Simulation summary

amorphous InGaZnO4 surface carrying 6.9 × 10¹⁴ OH/cm², band of the antisymmetric C-H stretch of CH3 bonded to Al (2 modes per cell) at the reacting site after the step O-H* + O-AlMe2* → (O)2AlMe* + CH4 (earlier: AlMe3 monomer binds at O-H and loses Me as CH4), simulation cell of 1.2 nm² | GGA-PBEsol (remark: one small patch, and a learned potential made the glass; another conformer than in r2SCAN+rVV10; the product may have lower forms) | mean length of the stretching bonds 1.104 Å
(0001) face of beta-Si3N4 carrying 6.0 NH2 sites and 6.0 NH sites per nm², band of the Si-N stretch of NH2 bonded to Si (mixed with the motion of the slab's own bonds; 5 modes per cell) at the reacting site before the step Mo(CO)6 → Mo(CO)5* + CO, simulation cell of 1.5 nm² | GGA-PBEsol | mean length of the stretching bonds 1.732 Å
hydroxyl-terminated monoclinic HfO2(-111) with 2.3 terminal and 2.3 bridged OH per nm², band of the O-H stretch of weakly hydrogen-bonded OH bonded to two Hf (one mode per cell) at the reacting site after the step O-H* + SiH3(NSi2H6) → O-SiH3* + disilazane, simulation cell of 1.3 nm² | rev-vdW-DF2 (remark: the product may have lower forms) | mean length of the stretching bonds 0.986 Å
clean Rh(111), band of the Rh-C stretch of CH3 bonded to Al and Rh (one mode per cell) at the reacting site after the step AlMe3 → AlMe2* + Me*, simulation cell of 1.0 nm² | rev-vdW-DF2 (remark: the product may have lower forms) | mean length of the stretching bonds 2.171 Å
α-cristobalite SiO2(101) with 4.9 single silanols per nm², band of the antisymmetric C-H stretch of CH3 bonded to In (4 modes per cell) at the reacting site after the step O-SiMe3* + InMe3 → O-InMe2* + SiMe4 (earlier: SiMe3(NMe2) binds at O-H and loses NMe2 as HNMe2), 1.6 nm² cell | r2SCAN+rVV10 (remark: the product may have lower forms) | mean length of the stretching bonds 1.091 Å | Cartesian force constant between the bond's two atoms (along the bond) 31.0 eV/Å²
otherwise H-covered Si(001)-2×1, band of the antisymmetric Si-H stretch of SiH3 bonded to Si (mixed with the antisymmetric Si-H stretch of SiH3 bonded to C; one mode per cell) at the reacting site after the step Si2H6(g) → SiH3* + SiH3* (at the two atoms of one dimer (bare Si and bare C)), 2.4 nm² cell | GGA-PBEsol (remark: the product may have lower forms) | mean length of the stretching bonds 1.499 Å
hydroxylated hexagonal La2O3(0001) surface with 10.0 OH/nm², band of the O-H stretch of weakly hydrogen-bonded OH bonded to Hf and two La (one mode per cell) at the reacting site after the step O-H* + O-HfCl3* → (O)2HfCl2* + HCl (earlier: HfCl4 binds at O-H and loses Cl as HCl), simulation cell of 1.2 nm² | rev-vdW-DF2 (remark: one of several forms of this termination; the product may have lower forms) | mean length of the stretching bonds 0.980 Å
Ir(111) with 0.25 ML of O in fcc hollows, (2×2), band of the C-H stretch of CH2 bonded to two C (the 3rd highest in wavenumber of 3 such; one mode per cell) at the reacting site after the step Ru(EtCp)2 → C14H17Ru* + H* (Ru(EtCp)2 dissociates at a C-H bond of an ethyl's CH3), simulation cell of 1.0 nm² | rev-vdW-DF2 (remark: the product may have lower forms) | mean length of the stretching bonds 1.120 Å
clean Mo(110), band of the symmetric Mo-Si stretch of SiH bonded to four Mo (one mode per cell) at the reacting site before the step SiH2* → SiH* + H* (earlier: SiH4 dissociates at its bond to H, then the fragment gives H to the face), simulation cell of 1.1 nm² | rev-vdW-DF2 | mean length of the stretching bonds 2.610 Å
Ge(100)-p(2×2) (clean, buckled dimers), band of the Mo-O stretch of O bonded to Ge and Mo (one mode per cell) at the reacting site before the step MoO2Cl* → MoO2* + Cl* (earlier: MoO2Cl2 dissociates at its bond to Cl), simulation cell of 1.3 nm² | GGA-PBEsol | mean length of the stretching bonds 1.834 Å
hydroxyl-covered (0001) face of alpha-Al2O3 with 15.3 bridged OH groups/nm², band of the Mo-O stretch of O bonded to Al and Mo (one mode per cell) at the reacting site before the step O-MoCl4* + H2O → O-MoCl3(OH)* + HCl (earlier: MoCl5 binds at O-H and loses Cl as HCl), simulation cell of 1.4 nm² | r2SCAN+rVV10 | mean length of the stretching bonds 1.709 Å | Cartesian force constant between the bond's two atoms (along the bond) 42.2 eV/Å²
TiN(111) with a full layer of O on the sites of the next N layer and H on one O in three, band of the antisymmetric Ti-O stretch of O bonded to three Ti (16 modes per cell), simulation cell of 0.9 nm² | GGA-PBEsol (remark: an idealized termination) | mean length of the stretching bonds 1.971 Å
clean Ru(0001), band of the symmetric Ru-C stretch of CH2 bonded to C and three Ru (mixed with the skeletal bend at Ru bonded to C and 9 Ru; one mode per cell) at the reacting site before the step Et* → CH2=CH2* + H* (earlier: Et is adsorbed alone), simulation cell of 1.0 nm² | r2SCAN+rVV10 | mean length of the stretching bonds 2.205 Å | Cartesian force constant between the bond's two atoms (along the bond) 3.3 eV/Å² | share of the named motion in the band 60 %
GaAs(110) slab with a single H adsorbed on every top-layer As and a single OH on every top-layer Ga, band of the O-H stretch of weakly hydrogen-bonded OH bonded to Ga (one mode per cell) at the reacting site after the step O-H* + MoO2Cl2 → O-MoO2Cl* + HCl, simulation cell of 1.4 nm² | rev-vdW-DF2 (remark: the product may have lower forms) | mean length of the stretching bonds 0.979 Å
clean Ni(111), band of the symmetric Ni-Cl stretch of Cl bonded to three Ni (mixed with the motion of the slab's own bonds; one mode per cell) at the reacting site after the step MoO2Cl2 → MoO2Cl* + Cl*, simulation cell of 0.8 nm² | r2SCAN+rVV10 (remark: the product may have lower forms) | mean length of the stretching bonds 2.286 Å | Cartesian force constant between the bond's two atoms (along the bond) 3.4 eV/Å² | share of the named motion in the band 67 %
clean GaN(10-10) slab, band of the antisymmetric Ga-N stretch of N bonded to three Ga and Hf (the 2nd highest in wavenumber of 3 such; 2 modes per cell) at the reacting site after the step Hf(NMe2)4 → Hf(NMe2)3* + NMe2*, simulation cell of 1.0 nm² | r2SCAN+rVV10 (remark: the product may have lower forms) | mean length of the stretching bonds 1.984 Å | Cartesian force constant between the bond's two atoms (along the bond) 6.4 eV/Å²